Simulation summary

compound	space group	case	functional	remark	result
monoclinic hafnium oxide	-	O_{i}, charge -1, spin 1/2, about C1 symmetry, nucleus: Hf with 8 O at 2.05 to 2.37 Å, 2.35 Å from the atom with the most spin	DD-PBE0 on HSE06 geometries	this charge is never the stable one	spin density integrated over the atom's Voronoi cell -0.004 electrons
4H-silicon carbide	-	C_{i}–O_{i} pair, 4H polytype, charge -1, spin 1/2, about Cs symmetry, nucleus: Si with 4 C at 1.82 to 1.93 Å and 1 O at 1.93 Å, 1.82 Å from the atom with the most spin	r2SCAN on HSE06 geometries	-	spin density integrated over the atom's Voronoi cell 0.021 electrons
diamond cubic Si	Fd-3m	In on Si's site next to interstitial Fe, charge 0, spin 3/2, about C2v symmetry, nucleus: Si with 4 Si at 2.35 to 2.39 Å and 1 Fe at 2.81 Å, 2.81 Å from the atom with the most spin	r2SCAN on HSE06 geometries	-	spin density integrated over the atom's Voronoi cell -0.024 electrons
alpha-quartz SiO2	P3221	vacancy of O next to a vacancy of Si, charge -1, spin 1/2, about C1 symmetry, nucleus: Si with 4 O at 1.60 to 1.65 Å, 3.74 Å from the atom with the most spin	PBEsol on HSE06 geometries	-	spin density integrated over the atom's Voronoi cell 0.012 electrons
beta-silicon nitride	-	Ta_{i}, charge -2, spin 1/2, about C1 symmetry, nucleus: Si with 4 N at 1.78 to 1.83 Å, 2.58 Å from the atom with the most spin	HSE06	a lower, rearranged state exists	spin density integrated over the atom's Voronoi cell 0.001 electrons; atomic s spin population ρs (PAW sphere) -0.002 electrons; Nd↑ − Nd↓ in the atom's PAW sphere 0.001 electrons